DFT results

Task: estimate the DD-PBE0 on HSE06 geometries result for a vacancy of Al in alpha-Al2O3 in R-3c (charge 0, spin 3/2, about C3 symmetry, nucleus: Al with 6 O at 1.76 to 2.08 Å, 1.94 Å from the atom with the most spin, mean of 3 alike) (remark: the ground state is unsure; the isotropic part lacks core polarization).
Answer: isotropic ²⁷Al HFCC -5.42 MHz and ²⁷Al dipolar hyperfine coupling b (A_∥ = a_iso + 2b) 0.48 MHz

Task: estimate the PBEsol on HSE06 geometries result for interstitial H next to interstitial N in wurtzite AlN in P63mc (charge -1, spin 1/2, about Cs symmetry, nucleus: Al with 4 N at 1.76 to 1.92 Å, 1.76 Å from the atom with the most spin) (remark: this charge is never the stable one; the isotropic part lacks core polarization).
Answer: isotropic ²⁷Al HFCC -21.5 MHz and ²⁷Al dipolar hyperfine coupling b (A_∥ = a_iso + 2b) 2.68 MHz